Calculated properties

Task: estimate the r2SCAN+rVV10 result for a surface Zn atom (bonded to 3 O, and to N of the adsorbate; 0.1 Å above the adsorbate-free surface's top heavy atom; one of 3 alike) beside the adsorbed product of the step Hf(NMe2)3* → Hf(NMe2)2* + NMe2* (earlier: Hf(NMe2)4 dissociates at its bond to NMe2) on bare wurtzite ZnO(101̄0) surface (adsorbed at an areal density of 0.75/nm²) (remark: the product may have lower forms).
Answer: shortest Zn–O bond 1.95 Å, maximum Zn–O bond length 2.02 Å and Zn–N(ads) bond length 2.05 Å

Task: estimate the B2GP-PLYP-D3(BJ)//ωB97X-D3(BJ) result for gas-phase dissociative electron capture by [SnCl₂(thf)] producing [SnCl₂]⁻ and neutral tetrahydrofuran (thf: tetrahydrofuran) (remark: not checked against measurements).
Answer: E_th (thermochemical, 0 K) -0.63 eV

Q: What does r2SCAN+rVV10 give for the reaction Hf(NMe2)4 → C8H23HfN4* + H* (by C-H scission; Hf(NMe2)4 = tetrakis(dimethylamido)hafnium) at a full inhibitor layer of acetic acid (bound by AcOH → C2H3O2* + ½ H2; 7.6 per nm²), less one molecule per cell, on bare Ru(0001) (1.57 nm² cell) (remark: an unconfirmed saddle)?
A: The net Bader charge of the reacting Ru atom at the TS is 0.08 e, the net Bader charge of the reacting C atom at the TS is 0.55 e and the net Bader charge of the reacting H atom at the TS is -0.22 e.

Q: What does HSE06 give for wurtzite AlN doped with Mg on 18.8% of cation sites and charge-compensated by vacancies on 6.25% of the N sites (cell and ions relaxed to zero stress, one Al₃₉Mg₉N₄₅ SQS cell, single ferroelectric domain) (remark: the same calculation in r2SCAN+rVV10 missed its lab check)?
A: The piezoelectric strain constant d33 is 10.8 pm/V, the piezoelectric strain constant d31 is -3.8 pm/V, the piezoelectric strain constant d15 is -3.3 pm/V and the thin-film piezoelectric coefficient d33,f along c, substrate-clamped is 7.59 pm/V.

Q: What does optB88-vdW//rev-vdW-DF2 give for an adlayer of CHC on Al-terminated Al3Ta(110) (1.4 nm² cell) (remark: not checked against measurements)?
A: The average formation energy per adsorbate at a coverage of 0.7 nm⁻², relative to gas-phase CH₄ and H₂ is 3.22 eV.

Task: estimate the HSE06 on r2SCAN geometries result for a Ga atom (neighbours O at 1.85, 1.89 and 1.98 Å; nearest metal Ga at 3.14 Å; 2.42 Å from the defect) with the most spin in its sphere at an O vacancy holding one H (charge 0; as H on metal; the missing O was bonded to 3 Ga; nearest metals Ga at 2.2 Å, Ga at 2.4 Å, Ga at 2.6 Å, Ga at 3.1 Å and Ga at 3.3 Å) in amorphous Ga₂O₃ (remark: not checked against measurements; a learned potential made the glass; this method's Ga and In couplings were 30 to 70% too small in two measured radicals; the isotropic part lacks core polarization; this form is never the stable one in HSE06).
Answer: ⁶⁹Ga isotropic hyperfine coupling constant 4618 MHz, ⁶⁹Ga principal HFCC (smallest in magnitude) 4531 MHz, principal ⁶⁹Ga hyperfine coupling constant of intermediate magnitude 4532 MHz and largest-magnitude principal component of the gallium-69 hyperfine interaction 4790 MHz

Q: What does r2SCAN+rVV10 give for the reaction N-H* + SiMe3(NMe2) → N-SiMe3* + HNMe2 (first ligand exchange) on amorphous Si3N4 with 4.3 NH2 and 4.3 NH per nm² (1.16 nm² supercell) (remark: this method missed its lab check on barriers; its edge-sharing tetrahedra may be unusually reactive; one patch of a glass that a learned potential made)?
A: The activation energy with respect to the adsorbed reactant is 1.35 eV, the E_TS relative to separated reactants is 0.67 eV, the reverse barrier from the adsorbed products is 1.58 eV and the energetic span of the reaction path, desorption included (largest rise from any state to a later one) is 1.35 eV.

Q: What does RPBE + transition-state theory with r2SCAN vibrations give for Pd2Al3 (space group P-3m1) (0.2 at.% excess Al) (remark: the same calculation in r2SCAN missed its lab check on diffusion in compounds; a lower path may exist)?
A: The local Arrhenius slope −k_B ∂ln D/∂(1/T) at 300 °C for net-transport, non-tracer D of whole formula units within the basal plane is 2.64 eV, the common logarithm of the basal-plane net-transport diffusivity (not the tracer value) of whole formula units in cm²/s at 100 °C is -32.3, the common logarithm of the basal-plane net-transport diffusivity (not the tracer value) of whole formula units in cm²/s at 300 °C is -21.1 and the common logarithm of the basal-plane net-transport diffusivity (not the tracer value) of whole formula units in cm²/s at 400 °C is -17.6.

Q: What does RPBE//r2SCAN+rVV10 give for the reaction HfCl4 → HfCl3* + Cl* on disordered RuO2 layer on Ru(0001), with 3.8 OH per nm² (a model of ruthenium's native oxide) (1.57 nm² cell) (remark: r2SCAN+rVV10 missed its lab check on barriers; from a constrained structure, not a true saddle; includes a change of the surface's moments; its electronic state is in doubt; one patch of a glass that a learned potential made)?
A: The energy barrier with respect to the adsorbed state is 0.32 eV.

Q: What does scalar-relativistic PBE0 give for an isolated pair of neutral Ge and Y atoms (lowest electronic state found, relative to the separate atoms) (remark: not checked against measurements)?
A: The potential energy of interaction with the atoms 0.3 Å apart is 8004.4 eV, the potential energy of interaction with the atoms 0.35 Å apart is 5399.4 eV, the potential energy of interaction with the atoms 0.4 Å apart is 3751.3 eV, the potential energy of interaction with the atoms 0.45 Å apart is 2674.5 eV, the potential energy of interaction with the atoms 0.5 Å apart is 1972.5 eV and the potential energy of interaction with the atoms 0.6 Å apart is 1086.4 eV.

Q: What does r2SCAN ΔSCF give for a Zn atom (neighbours O at 1.89, 1.96 and 2.00 Å; H at 1.71 Å; nearest metal Zn at 2.77 Å; 1.71 Å from the defect) at an O vacancy holding one H (charge +1; as H on metal; the missing O was bonded to 1 In and 3 Zn; nearest metals Zn at 1.9 Å, Zn at 2.0 Å, In at 2.4 Å, Zn at 2.8 Å and Zn at 3.1 Å) in amorphous In-Zn-O with In:Zn = 1:5 (remark: not checked against measurements; a learned potential made the glass; without the cell's charged background, about 0.2 eV higher per unit of positive charge)?
A: The ΔE_B(Zn 2p) with respect to the pristine-film Zn average is 0.34 eV.

Q: What does LAK on r2SCAN geometries give for an In atom (bonded to 5 O; 3.34 Å from the defect) at interstitial H (charge -1; as H on metal; nearest metals In at 1.8 Å, Ga at 1.9 Å, Ga at 3.2 Å, In at 3.3 Å and Ga at 3.7 Å) in amorphous In-Ga-O with In:Ga = 1:2 (remark: such values missed their lab check, which had only other elements; a learned potential made the glass; usually not the lowest form at this charge)?
A: The indium-115 quadrupolar coupling C_Q is 138 MHz.

Task: estimate the HSE06 result for the F–P complex (F_O–P_Si) in alpha-quartz SiO₂ (charge -1, spin 1/2, about C1 symmetry, nucleus: Si with 3 O at 1.67 to 1.71 Å, 1 F at 1.69 Å and 1 P at 2.47 Å, 2.47 Å from the atom with the most spin) (remark: this charge is never the stable one; the isotropic part lacks core polarization).
Answer: smallest-magnitude principal value of the ²⁹Si hyperfine tensor -508 MHz, ²⁹Si A-tensor principal component of second-largest magnitude -508 MHz and largest-magnitude principal value of the ²⁹Si hyperfine tensor -586 MHz

Q: What does DD-PBE0 on r2SCAN+rVV10 geometries give for AgNbO₃ (space group P2₁/c, monoclinic)?
A: The calculated electronic band gap is 2.86 eV.
Experiment gives AgNbO3 (phase not stated) a band gap of 2.9 eV.

Task: estimate the r2SCAN+rVV10 result for the reaction La* + 3 Cl* + PMe3(g) → La vacancy + LaCl3(PMe3)(g) at a top La atom (originally bonded to 8 Cl) on LaCl₃ surface with (101̄0) orientation (1.96 nm² supercell) (remark: not checked against measurements).
Answer: total reaction energy per atom removed 3.65 eV

Task: estimate the r2SCAN molecular dynamics result for the recoil ejection of SiF from the surface of surface obtained by adding 0.8 HF units per nm² to clean Si(100) with p(2×2) dimer buckling (recoil group: whole SiF, direction: outward normal, Si-Si bonds to surface: 3, depth of group's Si below highest atom: 1.49 Å, cell: 1.18 nm², temperature: 0 K) (remark: not checked against measurements).
Answer: estimated outward translational kinetic energy of emitted SiF far from the surface, given a recoil of 8.317 eV 0.34 eV and estimated outward translational kinetic energy of emitted SiF far from the surface, given a recoil of 8.984 eV 1.17 eV

Q: What does r2SCAN+rVV10 give for atomic Cl adsorbed on bare rutile TiO2(110) (coverage 0.87 per nm²) (remark: not checked against measurements; a self-trapped state could be lower; the gap nearly closes, so it's sensitive to the cell and method; depends on the slab's thickness; a bond of the surface opens)?
A: The ΔE_ads (negative means binding) is -0.88 eV and the E(adsorbate/surface) − E(surface) − ½E(Cl₂) is 0.43 eV.

Q: What does rev-vdW-DF2//r2SCAN+rVV10 give for bis(cyclopentadienyl)dihydridomolybdenum adsorbed on amorphous Al₂O₃ surface bearing 7.2 OH groups per nm² (surface cell area 1.11 nm²) (remark: not checked against measurements; one patch of a glass that a learned potential made; the slab has a lower form)?
A: The molecular adsorption energy (negative if bound) is -1.00 eV.

Q: What does ωB97M-V/SMD//B3LYP-D4 give for the first transition state in the aqueous cleavage of the Si-N bond of SiF-NH at a corner of the cage Si4(NH)6, whose other corners bear H (a cluster model of silicon nitride) by water (helped by H3PO4) (3 further explicit waters, etchant at 1 mol/L, associative path; at this point: Si-O forms)?
A: The Wiberg index of the scissile Si–N bond to the leaving group is 0.76, the central Si atomic charge (IAO) is 1.84 e, the IAO-derived partial atomic charge on the N being displaced is -1.17 e and the Wiberg bond order of the Si–O bond being formed is 0.09.

Q: What does B3LYP-D4/C-PCM give for the intermediate in the aqueous cleavage of the Ti-N bond of Ti(NH2)3-NHTi(NH2)3 (a cluster model of a nitrogen-rich nitride of Ti) by F⁻ (3 further explicit waters, etchant at 1 mol/L, a path on which the metal first binds the new group; at this point: with the bond whole and a new group other than water on the metal)?
A: The Ti–N(leaving group) distance is 2.178 Å.

Q: What does r2SCAN+rVV10 give for a one-monolayer-thick SnS nanosheet adopting the SnS structure type (at +2% biaxial strain, uniform polarization reversal at fixed lattice, s is the path length over all atoms) (remark: not checked against measurements)?
A: The energy at a distance of 0.17 Å along the path minus the initial energy is 32.7 meV per 4-atom cell, the energy at a distance of 0.35 Å along the path minus the initial energy is 100.2 meV per 4-atom cell, the energy at a distance of 0.54 Å along the path minus the initial energy is 126.8 meV per 4-atom cell, the energy at a distance of 0.72 Å along the path minus the initial energy is 107.8 meV per 4-atom cell and the energy at a distance of 0.91 Å along the path minus the initial energy is 88.9 meV per 4-atom cell.

Task: estimate the r2SCAN-D4//PBE0-D3(BJ) result for the gas-phase reaction Hf(N(CH3)2)3Cp → Hf(CH3NCH2)(N(CH3)2)Cp + HN(CH3)2 (remark: the same calculation in ωB97M-V missed its lab check on main-group barriers; the saddle lies below the separated products).
Answer: ΔH‡ at 298 K for one step 126.4 kJ/mol

Q: What does LAK on r2SCAN geometries give for an O atom (bonded to 2 In and 1 Zn; 3.14 Å from the defect) at interstitial H (charge -1; as H on metal; nearest metals Zn at 1.6 Å, Zn at 1.7 Å, Ga at 2.7 Å, Zn at 3.1 Å and In at 3.1 Å) in low-density amorphous InGaZnO₄ (5.24 g/cm³) (remark: such values missed their lab check; a learned potential made the glass; usually not the lowest form at this charge)?
A: The ¹⁷O C_Q is 3.99 MHz.

Q: What does RPBE//PBE0-D3(BJ) give for the gas-phase reaction cyclo[CH(CH2CH3)CH2CH2CH2CH2CH2] → cyclo[C(CHCH3)CH2CH2CH2CH2CH2] + H2 (remark: not checked against measurements)?
A: The reaction enthalpy at 298 K is 89.4 kJ/mol.